crystal & method & remark & 0 K thermochemical limit for the reaction [eV] \\
\hline
electron-induced heterolytic cleavage NHF2 → NF2⁺ + H⁻ in the gas phase & CCSD(T)//ωB97X-D3(BJ) & not checked against measurements & 13.97 \\
dissociative electron capture by gaseous SnH2(SiH3) to form the SnH2⁻ anion and neutral SiH3 & B2GP-PLYP-D3(BJ)//ωB97X-D3(BJ) & not checked against measurements & 0.63 \\
electron ionization of gaseous CO with loss of a neutral oxygen atom to leave C⁺ + 2e⁻ & PBE0-D3(BJ)//ωB97X-D3(BJ) & not checked against measurements & 22.43 \\
dissociative attachment process e + SiHBr3 → Br⁻ + SiHBr2 in the gas phase & CCSD(T)//ωB97X-D3(BJ) & not checked against measurements & 0.60 \\